Simulation summary

crystal, system, method, remark, spin-up minus spin-down electron count in the atom's Voronoi cell [electrons]
monoclinic hafnium oxide, "indium-indium pair (In_Hf–In_Hf), charge -1, spin 1/2, about C1 symmetry, nucleus: Hf with 7 O at 2.04 to 2.22 Å, 2.12 Å from the atom with the most spin", PBEsol on HSE06 geometries, this charge is never the stable one, -0.011